Calculated properties

r2SCAN predicts that ScV2F11 (I4/mcm) has a net magnetic moment μ of 0.14 Bohr magnetons per atom. PBE gives MnGaGe (P4/nmm) a unit cell dimension a of 3.943 angstrom, a c-axis length of 5.873 angstrom, a crystal density of 7.176 g/cm³, an average nearest-neighbor distance ⟨d_NN⟩ of 2.530 angstrom, a distance from germanium to the closest atom in its first coordination shell of 2.518 angstrom and a maximum first-shell bond length around germanium of 2.790 angstrom. When it is measured, a = 3.963, c = 5.895 Å (Cu2Sb type). PBE gives GaAlAsSb (Cm) a direction-averaged hole mass m_h (harmonic mean) of 0.105 m0. PBEsol+D3 predicts that CuAu-ordered InGaSb2 has a calculated energy gap of 0.00 eV. In the lab, Ga0.5In0.5Sb (alloy, F-43m) shows a band gap of 0.34 eV.